Simulation summary

PBEsol predicts that Si(001) + 2 Cl + 1 O (structure 172831) has a total energy change from the initial state of -0.17 eV.

PBEsol gives alpha-Al2O3 defect structure no. 679670 (atoms added: 1 C, 1 N and 1 O, atoms removed: 2 Al, total charge: −1) a total energy change from the initial state of -0.62 eV.

r2SCAN predicts that HfO2: monoclinic HfO2 with 2 N added and 1 O removed, in charge state −2, structure f51c13 has a total energy change from the initial state of -2.57 eV.

PBEsol gives SiC: 4H-SiC with 3 O added and 1 C removed, in charge state +2, structure 7d0d4f a total energy change from the initial state of -2.18 eV.

PBEsol predicts that Ru: the Ru(0001) surface with 1 C and 1 O added, structure 5900eb has a total energy change from the initial state of -1.17 eV.